Computed values

tetragonal Sc2RhBr2 (space group #139) by r2SCAN+rVV10 → mass density 5.54 g/cm3, cohesive energy per atom 4.70 eV/atom, density of states at the Fermi energy 0.632 per eV per atom
Ni3Sb (space group P63/mmc) by r²SCAN → magnetic moment 0.00 μ_B/atom